Y2Pt5Ga4 (space group P-3m1), temperature: 1200 by PET-MAD corrected by r2SCAN -> difference between the highest and lowest linear thermal expansion coefficients along the crystallographic axes over 300–1200 K, from molecular dynamics with a DFT-corrected machine-learning potential 6.3 10⁻⁶/K